Computed values

According to optB88-vdW//rev-vdW-DF2, the reaction Me-amd* + HI* → HMe-amd* + I* on Cu(111) (HMe-amd: N,N'-dimethylacetamidine, Me-amd: N,N'-dimethylacetamidinate) (remark: the same calculation in rev-vdW-DF2 missed its lab check; no saddle, as the path falls straight to the products; the top lies below the separated reactants or products) has a forward barrier on the proposed reaction coordinate, measured from the reactants adsorbed apart from each other of -0.02 eV.

At the optB88-vdW//rev-vdW-DF2 level, the reaction Ni(CH2CHCH2)(Cp)* + H* → Ni(Cp)* + CH3CHCH2* on Al-terminated NiAl(100) (remark: the same calculation in rev-vdW-DF2 missed its lab check; no saddle was found on the path) shows a forward barrier on the proposed reaction coordinate, measured from the reactants adsorbed apart from each other of 0.93 eV.

At the r²SCAN+rVV10//rev-vdW-DF2 level, the reaction MoBr4* + H* → MoBr3* + HBr* on Mo(110) precovered with 10.7 H per nm² (1.12 nm² cell) (remark: the same calculation in rev-vdW-DF2 missed its lab check on clean surfaces' barriers; it may split as it lands; the barrier may be too high, as the path starts above the reactants' lowest state; no saddle, and the path may rise further) shows a forward barrier on the proposed reaction coordinate, measured from the reactants adsorbed apart from each other of 3.54 eV.